Computed values

* amorphous In-Ga-Zn-O (In:Ga:Zn = 5:1:6), In atom (bonded to 6 O; 3.48 Å from the defect) at interstitial H (charge -1; as H on metal; nearest metals Zn at 1.7 Å, Zn at 1.8 Å, Zn at 2.9 Å, Zn at 2.9 Å and In at 3.1 Å): HSE06 on r2SCAN geometries (remark: such values missed their lab check, which had only other elements; a learned potential made the glass; usually not the lowest form at this charge) nuclear quadrupole interaction constant C_Q(¹¹⁵In) 145 MHz